| Compound | System | Theory | Remark | Binding energy (positive if bound) relative to interstitial F 1.8 Å into the amorphous Al2O3 (Fermi level at the VBM of monolayer MoS2) [eV] | Binding energy (positive if bound) relative to interstitial F 1.8 Å into the amorphous Al2O3 (Fermi level at mid-gap of monolayer MoS2) [eV] |
|---|---|---|---|---|---|
| F-decorated V_S near the interface between amorphous Al2O3 and monolayer MoS2 | 1.5 Å into the monolayer MoS2 from interface 1 | r2SCAN+rVV10 | one site in one model; includes a wider rearrangement of the stack; not checked against measurements | 2.72 | 1.17 |